Computed values

* hafnium zirconate in Pc, no. 7, Sb_Hf center, an ordered alloy, in its lowest form at each charge: HSE06 (remark: not checked against measurements) formation energy change ΔE_form at the VBM for defect charge +1 and a -1.5% hydrostatic change in cell volume 14 meV, formation energy change ΔE_form at the VBM for defect charge +1 and a +1.5% hydrostatic change in cell volume -52 meV, E_form(ε_biax = -2%) − E_form(ε_biax = 0), (001) plane, q = +1, EF = EV 8 meV, E_form(ε_biax = +2%) − E_form(ε_biax = 0), (001) plane, q = +1, EF = EV -191 meV, change in defect formation energy at -1% strain under uniaxial stress along [100], charge state +1, Fermi level at the VBM 71 meV, change in defect formation energy at +1% strain under uniaxial stress along [100], charge state +1, Fermi level at the VBM -89 meV
* monoclinic zirconium oxide, Au_Zr center, in its lowest form at each charge: HSE06 (remark: not checked against measurements) formation energy change ΔE_form at the VBM for defect charge -1 and a -1.5% hydrostatic change in cell volume 71 meV, formation energy change ΔE_form at the VBM for defect charge -1 and a +1.5% hydrostatic change in cell volume -84 meV, E_form(ε_biax = -2%) − E_form(ε_biax = 0), (001) plane, q = -1, EF = EV 397 meV, E_form(ε_biax = +2%) − E_form(ε_biax = 0), (001) plane, q = -1, EF = EV -283 meV, change in defect formation energy at -1% strain under uniaxial stress along [100], charge state -1, Fermi level at the VBM 17 meV, change in defect formation energy at +1% strain under uniaxial stress along [100], charge state -1, Fermi level at the VBM -29 meV
* β-carborundum, O_C-B_C associate, in its lowest form at each charge: HSE06 (remark: not checked against measurements) formation energy change ΔE_form at the VBM for defect charge +1 and a -1.5% hydrostatic change in cell volume 79 meV, formation energy change ΔE_form at the VBM for defect charge +1 and a +1.5% hydrostatic change in cell volume -82 meV, change in defect formation energy at -2% biaxial strain in the (001) plane, most favorable orientation, charge state +1, Fermi level at the VBM 161 meV, change in defect formation energy at +2% biaxial strain in the (001) plane, most favorable orientation, charge state +1, Fermi level at the VBM -42 meV, change in defect formation energy at -1% strain under uniaxial stress along [110] for charge state +1, most favorable orientation, Fermi level at the VBM 85 meV, change in defect formation energy at +1% strain under uniaxial stress along [110] for charge state +1, most favorable orientation, Fermi level at the VBM -30 meV
* bixbyite indium sesquioxide, N_i center, in its lowest form at each charge: HSE06 (remark: not checked against measurements) formation energy change ΔE_form at the VBM for defect charge +3 and a -1.5% hydrostatic change in cell volume 282 meV, formation energy change ΔE_form at the VBM for defect charge +3 and a +1.5% hydrostatic change in cell volume -282 meV, change in defect formation energy at -2% biaxial strain in the (001) plane, most favorable orientation, charge state +3, Fermi level at the VBM 376 meV, change in defect formation energy at +2% biaxial strain in the (001) plane, most favorable orientation, charge state +3, Fermi level at the VBM -423 meV, change in defect formation energy at -1% strain under uniaxial stress along [110] for charge state +3, most favorable orientation, Fermi level at the VBM 49 meV, change in defect formation energy at +1% strain under uniaxial stress along [110] for charge state +3, most favorable orientation, Fermi level at the VBM -73 meV
* aluminium nitride, Al_i center, in its lowest form at each charge: HSE06 (remark: not checked against measurements) formation energy change ΔE_form at the VBM for defect charge +1 and a -1.5% hydrostatic change in cell volume 351 meV, formation energy change ΔE_form at the VBM for defect charge +1 and a +1.5% hydrostatic change in cell volume -343 meV, E_form(ε_biax = -2%) − E_form(ε_biax = 0), (001) plane, q = +1, EF = EV -28 meV, E_form(ε_biax = +2%) − E_form(ε_biax = 0), (001) plane, q = +1, EF = EV -56 meV, change in defect formation energy at -1% strain under uniaxial stress along [100] for charge state +1, most favorable orientation, Fermi level at the VBM -32 meV, change in defect formation energy at +1% strain under uniaxial stress along [100] for charge state +1, most favorable orientation, Fermi level at the VBM -58 meV
* zinc-blende GaP in F-43m, interstitial H next to interstitial H, in its lowest form at each charge: HSE06 (remark: not checked against measurements) hydrostatic strain-induced shift in formation energy for charge state q = 0 at ΔV/V = -1.5% 48 meV, hydrostatic strain-induced shift in formation energy for charge state q = 0 at ΔV/V = +1.5% -46 meV, strain-induced change in formation energy of the defect in charge state 0, most favourable orientation, (001) biaxial strain of -2% 71 meV, strain-induced change in formation energy of the defect in charge state 0, most favourable orientation, (001) biaxial strain of +2% -81 meV, change in defect formation energy at -1% strain under uniaxial stress along [110] for charge state 0, most favorable orientation 16 meV, change in defect formation energy at +1% strain under uniaxial stress along [110] for charge state 0, most favorable orientation -22 meV
* m-hafnium dioxide, F_O-C_O associate, in its lowest form at each charge: HSE06 (remark: not checked against measurements) formation energy change ΔE_form at the VBM for defect charge -1 and a -1.5% hydrostatic change in cell volume 153 meV, formation energy change ΔE_form at the VBM for defect charge -1 and a +1.5% hydrostatic change in cell volume -123 meV, E_form(ε_biax = -2%) − E_form(ε_biax = 0), (001) plane, q = -1, EF = EV 282 meV, E_form(ε_biax = +2%) − E_form(ε_biax = 0), (001) plane, q = -1, EF = EV -237 meV, change in defect formation energy at -1% strain under uniaxial stress along [100], charge state -1, Fermi level at the VBM 98 meV, change in defect formation energy at +1% strain under uniaxial stress along [100], charge state -1, Fermi level at the VBM -94 meV
* elemental silicon, O_i-N_Si associate, in its lowest form at each charge: HSE06 hydrostatic strain-induced shift in formation energy for charge state q = 0 at ΔV/V = -1.5% -69 meV, hydrostatic strain-induced shift in formation energy for charge state q = 0 at ΔV/V = +1.5% 61 meV, strain-induced change in formation energy of the defect in charge state 0, most favourable orientation, (001) biaxial strain of -2% -172 meV, strain-induced change in formation energy of the defect in charge state 0, most favourable orientation, (001) biaxial strain of +2% 62 meV, change in defect formation energy at -1% strain under uniaxial stress along [110] for charge state 0, most favorable orientation -139 meV, change in defect formation energy at +1% strain under uniaxial stress along [110] for charge state 0, most favorable orientation -98 meV
* alpha-quartz SiO2 in P3221, Cr on Si's site, in its lowest form at each charge: HSE06 (remark: the supercell may bias an open shell's anisotropy; not checked against measurements) formation energy change ΔE_form at the VBM for defect charge +1 and a -1.5% hydrostatic change in cell volume -2 meV, formation energy change ΔE_form at the VBM for defect charge +1 and a +1.5% hydrostatic change in cell volume 3 meV, E_form(ε_biax = -2%) − E_form(ε_biax = 0), (001) plane, q = +1, EF = EV -6 meV, E_form(ε_biax = +2%) − E_form(ε_biax = 0), (001) plane, q = +1, EF = EV 22 meV, change in defect formation energy at -1% strain under uniaxial stress along [100] for charge state +1, most favorable orientation, Fermi level at the VBM -8 meV, change in defect formation energy at +1% strain under uniaxial stress along [100] for charge state +1, most favorable orientation, Fermi level at the VBM 9 meV
* B2 ruthenium monoaluminide, P_Al center: PBEsol (remark: not checked against measurements) change in defect formation energy at -1.5% volumetric strain under hydrostatic deformation -65 meV, change in defect formation energy at +1.5% volumetric strain under hydrostatic deformation 63 meV, ΔEf at -2% biaxial strain in the (001) plane -73 meV, ΔEf at +2% biaxial strain in the (001) plane 107 meV, formation energy relative to the unstrained crystal at -1% strain under [100] uniaxial stress -13 meV, formation energy relative to the unstrained crystal at +1% strain under [100] uniaxial stress 17 meV
* α-Al2O3 in R-3c, vacancy of O next to interstitial H, in its lowest form at each charge: HSE06 (remark: not checked against measurements) formation energy change ΔE_form at the VBM for defect charge -3 and a -1.5% hydrostatic change in cell volume 379 meV, formation energy change ΔE_form at the VBM for defect charge -3 and a +1.5% hydrostatic change in cell volume -393 meV, E_form(ε_biax = +2%) − E_form(ε_biax = 0), (001) plane, q = -3, EF = EV -1419 meV, change in defect formation energy at -1% strain under uniaxial stress along [100] for charge state -3, most favorable orientation, Fermi level at the VBM -50 meV, change in defect formation energy at +1% strain under uniaxial stress along [100] for charge state -3, most favorable orientation, Fermi level at the VBM -394 meV
* indium gallium zinc oxide in P2/m, no. 10, Ga_i center, with its cations ordered, in its lowest form at each charge: HSE06 (remark: the same atoms are lower as another defect; not checked against measurements) formation energy change ΔE_form at the VBM for defect charge +1 and a -1.5% hydrostatic change in cell volume 423 meV, formation energy change ΔE_form at the VBM for defect charge +1 and a +1.5% hydrostatic change in cell volume -402 meV, E_form(ε_biax = -2%) − E_form(ε_biax = 0), (001) plane, q = +1, EF = EV -199 meV, E_form(ε_biax = +2%) − E_form(ε_biax = 0), (001) plane, q = +1, EF = EV 172 meV, change in defect formation energy at -1% strain under uniaxial stress along [100], charge state +1, Fermi level at the VBM -28 meV, change in defect formation energy at +1% strain under uniaxial stress along [100], charge state +1, Fermi level at the VBM 20 meV
* beta-trisilicon tetranitride in P63/m, no. 176, Rh_Si center, in its lowest form at each charge: HSE06 (remark: the supercell may bias an open shell's anisotropy; not checked against measurements) formation energy change ΔE_form at the VBM for defect charge -1 and a -1.5% hydrostatic change in cell volume 202 meV, formation energy change ΔE_form at the VBM for defect charge -1 and a +1.5% hydrostatic change in cell volume -211 meV, E_form(ε_biax = -2%) − E_form(ε_biax = 0), (001) plane, q = -1, EF = EV 252 meV, E_form(ε_biax = +2%) − E_form(ε_biax = 0), (001) plane, q = -1, EF = EV -412 meV, change in defect formation energy at -1% strain under uniaxial stress along [100] for charge state -1, most favorable orientation, Fermi level at the VBM -26 meV, change in defect formation energy at +1% strain under uniaxial stress along [100] for charge state -1, most favorable orientation, Fermi level at the VBM -170 meV
* beta-gallia in C2/m, no. 12, Na_Ga center, in its lowest form at each charge: HSE06 (remark: the supercell may bias an open shell's anisotropy; not checked against measurements) formation energy change ΔE_form at the VBM for defect charge -1 and a -1.5% hydrostatic change in cell volume 157 meV, formation energy change ΔE_form at the VBM for defect charge -1 and a +1.5% hydrostatic change in cell volume -165 meV, E_form(ε_biax = +2%) − E_form(ε_biax = 0), (001) plane, q = -1, EF = EV -454 meV, change in defect formation energy at +1% strain under uniaxial stress along [100], charge state -1, Fermi level at the VBM -41 meV
* zinc-blende SiGe, F_i center, an ordered alloy, in its lowest form at each charge: HSE06 (remark: the same atoms are lower as another defect; not checked against measurements) formation energy change ΔE_form at the VBM for defect charge +1 and a -1.5% hydrostatic change in cell volume 132 meV, formation energy change ΔE_form at the VBM for defect charge +1 and a +1.5% hydrostatic change in cell volume -127 meV, change in defect formation energy at -2% biaxial strain in the (001) plane, most favorable orientation, charge state +1, Fermi level at the VBM 315 meV, change in defect formation energy at +2% biaxial strain in the (001) plane, most favorable orientation, charge state +1, Fermi level at the VBM -51 meV, change in defect formation energy at -1% strain under uniaxial stress along [110] for charge state +1, most favorable orientation, Fermi level at the VBM 80 meV, change in defect formation energy at +1% strain under uniaxial stress along [110] for charge state +1, most favorable orientation, Fermi level at the VBM -57 meV
* cubic diamond (carbon), V_C-Si_C associate, in its lowest form at each charge: HSE06 formation energy change ΔE_form at the VBM for defect charge -1 and a -1.5% hydrostatic change in cell volume 132 meV, formation energy change ΔE_form at the VBM for defect charge -1 and a +1.5% hydrostatic change in cell volume -135 meV, change in defect formation energy at -2% biaxial strain in the (001) plane, most favorable orientation, charge state -1, Fermi level at the VBM 33 meV, change in defect formation energy at +2% biaxial strain in the (001) plane, most favorable orientation, charge state -1, Fermi level at the VBM -674 meV, change in defect formation energy at -1% strain under uniaxial stress along [110] for charge state -1, most favorable orientation, Fermi level at the VBM -140 meV, change in defect formation energy at +1% strain under uniaxial stress along [110] for charge state -1, most favorable orientation, Fermi level at the VBM -327 meV
* Si2N2O in Cmc21, F on O's site next to O on N's site, in its lowest form at each charge: HSE06 (remark: not checked against measurements) formation energy change ΔE_form at the VBM for defect charge -2 and a -1.5% hydrostatic change in cell volume 75 meV, formation energy change ΔE_form at the VBM for defect charge -2 and a +1.5% hydrostatic change in cell volume -56 meV, E_form(ε_biax = -2%) − E_form(ε_biax = 0), (001) plane, q = -2, EF = EV -23 meV, E_form(ε_biax = +2%) − E_form(ε_biax = 0), (001) plane, q = -2, EF = EV 30 meV, change in defect formation energy at -1% strain under uniaxial stress along [100], charge state -2, Fermi level at the VBM 115 meV, change in defect formation energy at +1% strain under uniaxial stress along [100], charge state -2, Fermi level at the VBM -127 meV